DFT results

crystal; case; method; remark; adsorption energy (negative if bound) [eV]
RuCp2 adsorbed on amorphous SiO2 with 4.1 Si-CH3 per nm²; coverage 0.69 per nm², intact; RPA@PBEsol//r2SCAN+rVV10; "not checked against measurements; one small patch, and a learned potential made the glass"; -0.40
NMe3 adsorbed on amorphous Al2O3 with 7.2 OH per nm²; coverage 0.90 per nm², intact; HSE06-D3//r2SCAN+rVV10; "not checked against measurements; one small patch, and a learned potential made the glass; the surface is metastable, as it has a lower form"; -1.35
SiH2Cl2 adsorbed on Si(111), with one Cl on each top Si atom; coverage 0.87 per nm², intact; r2SCAN+rVV10; not checked against measurements; -0.25
Pt(MeCp)Me3 adsorbed on hydroxylated monoclinic HfO2(-111), with 2.3 terminal OH, 2.3 bridging OH and 2.3 H2O per nm²; 0.76 intact molecules per nm²; RPBE-D3//r2SCAN+rVV10; not checked against measurements; -0.73
MoO2Br2 adsorbed on Mo(110) precovered with 5.3 Br per nm²; 1.12 nm² cell; rev-vdW-DF2; "this method missed its lab check on clean surfaces; the layer rearranges into a higher form than its reference, and a lower one may exist"; -3.59